Computed values

HSE06 ΔSCF on r2SCAN+rVV10 geometries gives an F atom (bonded to Mo, and to Hf of the surface; one of 2 alike) of intact adsorbed MoF6 on aminated monoclinic HfO2(001), with 3.8 bridging NH2 and 3.8 bridging OH per nm² (coverage 0.95 per nm²) (remark: not checked against measurements; the surface is metastable, as it has a lower form; at best metastable, as a reacted form is lower) a F 1s XPS chemical shift referenced to the F atom bonded to Mo in the free MoF6 molecule of -3.90 eV.